Compound & System & Functional & Remark & Result \\
\hline
SiCl$_4$ adsorbed on α-Al$_2$O$_3$(1$\bar{1}$02) fluorinated to 8.2 terminal (μ1) F and 8.2 bridging F per nm² & coverage 0.82 per nm², reacted: split into SiCl3 (on F) and Cl (on Al), 1 Si-Cl bond opened & rev-vdW-DF2//r2SCAN+rVV10 & not checked against measurements; the surface is metastable, as it has a lower form; other products may be lower & ΔE$_{ads}$, reactive, from the gas phase (exothermic < 0) -1.59 eV \\
HfCl$_4$ on Si(100)-(2×1) where every dimer carries one NH$_2$ on one atom and one H on the other, the NH$_2$ always on the same side of the row & undissociated, 0.85 molecules/nm² & RPBE-D3//r2SCAN+rVV10 & not checked against measurements & binding energy to the surface (negative if bound) -1.55 eV \\
self-supporting (001)-cut sheet of tetragonal anatase (I41/amd) TiO$_2$ made up of 6 layers of cations & (2×2) surface cell, 3 × (O → NH) substitution per face per 57 Å² & r2SCAN+rVV10 & not checked against measurements; sensitive to the arrangement of H; the k-mesh can miss a band edge & average ionization potential of the two surfaces 5.51 eV; mean of the top- and bottom-surface EAs 4.17 eV; calculated band gap (counting any surface states) 1.3 eV \\
gaseous ReO & name: rhenium monoxide & ωB97M-V//ωB97X-D3(BJ) & a ground state's spin is unsure; lacks the spin-orbit correction & electronic energy difference (sextet minus quartet) 0.22 eV \\
the aqueous conversion of [Bi(C3H4N2)(H2O)7]³⁺ (dodecahedral, singlet, ligand bound by 1 ring N, protonated at ring N) to [Bi(C3H4N2)(H2O)5]³⁺ (pentagonal pyramidal, singlet, ligand bound by 1 ring N, protonated at ring N) & balanced by liquid water; ligand, in any protonation state: imidazole & PBE0-D3(BJ)/SMD//B3LYP-D4 with no outer waters & not checked against measurements & standard Gibbs energy difference (products − reactants) at 25 °C 5.1 kJ mol⁻¹ \\
reaction Rh(C2H4)2(acac)* → Rh(CH3C(O)CHC(CH2)O)(C2H4)2* + H* on Rh(111) precovered with 23.5 B per nm² & 1.57 nm² cell, acac: acetylacetonate & rev-vdW-DF2 & this method missed its lab check on clean surfaces' barriers; the layer has a lower arrangement that the search missed; the search may have missed a lower arrangement of the layer; it binds differently on the clean surface; the clean surface's cell may differ in width & transition-state destabilization relative to the clean surface, both energies referenced to the gas (positive = less stable) 1.21 eV \\
O_i defect in amorphous In-Ga oxide, cation ratio In:Ga = 1:1 & where the defect of charge 0 is a peroxide species, first O coordinated to Ga at 1.90 Å and In at 2.18 and 2.53 Å, second to In at 2.13 and 2.43 Å & DD-PBE0 & a learned potential made the glass; not checked against measurements, and a related check on crystals missed; one site in one model & (0/-2) thermodynamic transition level below the conduction band edge 1.34 eV; (0/-2) thermodynamic transition level above the valence band edge 2.17 eV \\
clean TiN (100) facet & reaction MoCl5 → MoCl4* + Cl* at a full inhibitor layer of methanethiol (bound by MeSH → CH3S* + ½ H2; 6.2 per nm²), 1.78 nm² surface unit cell & rev-vdW-DF2//r2SCAN+rVV10 & not checked against measurements; the top may be a constrained point on the way into the layer & E$_{TS}$ relative to the separated reactants -0.79 eV; ΔE$_{TS}$, inhibited minus uninhibited surface, each at its best site 4.04 eV \\
cation–anion co-doped tetragonal ZrO$_2$ (P42/nmc) with Ta on 3.12% of cation sites and N on 1.56% of anion sites & no applied stress, one SQS realization with cell contents Zr$_{31}$TaO$_{63}$N & DFT (PBEsol) & the same calculation in r2SCAN+rVV10 missed its lab check & mean static relative permittivity at constant strain 54.7; minimum principal value of the static relative permittivity tensor at fixed strain 20.1; intermediate principal static κ at fixed strain 68.9; largest principal low-frequency dielectric constant, clamped (fixed strain) 75.1 \\
gaseous ZrCl2(NH2)2 & name: diamidodichlorozirconium & ωB97M-V//ωB97X-D3(BJ) & - & energy of the relaxed cation relative to the cation at the neutral geometry -0.75 eV \\
wurtzite-structure AlN containing 16.7 at.% beryllium and 16.7 at.% germanium relative to total cations & no applied stress, one SQS realization with cell contents Al$_{32}$Be$_8$Ge$_8$N$_{48}$ & r2SCAN+rVV10 & - & mean Born effective charge of nitrogen at right angles to the c axis -2.51 e; mean Z*$_{33}$ of N (3 ∥ c) -2.66 e \\
gas-phase ion-pair formation e⁻ + SnMe3(OMe) → SnMe3⁺ + OCH3⁻ + e⁻ & - & PBE0-D3(BJ)//ωB97X-D3(BJ) & not checked against measurements & thermochemical threshold at 0 K 8.22 eV \\
triply O-backbonded Si dangling bond near the interface of nitrogen-incorporated SiO$_2$ on Si(110) & at a depth of 6.1 Å in amorphous SiO$_2$ from interface 1 & r2SCAN meta-GGA & one site in one model; the same calculation in HSE06 missed its lab check & +1/0 trap level above the silicon valence band edge 0.08 eV \\
the reaction RuCl4* + AlCl3* → AlCl4* + RuCl3* on Al-terminated RuAl(100) & - & r2SCAN+rVV10//rev-vdW-DF2 & the same calculation in rev-vdW-DF2 missed its lab check; close to its periodic image, so may depend on the cell's size & E$_a$ relative to separately adsorbed reactants 1.17 eV \\
2×1 reconstruction of the clean Si(001) surface & reaction H2O(g) → OH* + H* (dissociative adsorption) at neighbouring atoms of two dimers in one row (bare Ge and bare Ge), surface cell area 2.36 nm² & transition-state theory on r2SCAN+rVV10 & this method missed its lab check on barriers; a state with two lone dangling bonds may have a lower, spin-polarized form & log10 r (r in s⁻¹ per free site), from the gas phase at 1 Torr and 400 °C 1.6; log10 r (r in s⁻¹ per free site), from the gas phase at 1 Torr and 600 °C 1.7; log10 r (r in s⁻¹ per free site), from the gas phase at 1 Torr and 800 °C 1.9; log10 r (r in s⁻¹ per free site), from the gas phase at 1 Torr and 1000 °C 2.0 \\
Cl_O in the TiN(001)/m-ZrO$_2$(010)/TiN(001) stack & at interface 1, 2.3 Å away from the last atomic plane of the electrode, bonded to 1×Ti and 2×Zr, 9.2×10¹³ cm⁻² & DFT (PBEsol) & one site in one model; includes another atom's leaving its site; the oxide holds a little charge at the Fermi level; only its sign was checked against measurements & change in the barrier to electrons at the gate electrode (positive when the effective work function goes up) 0.01 eV \\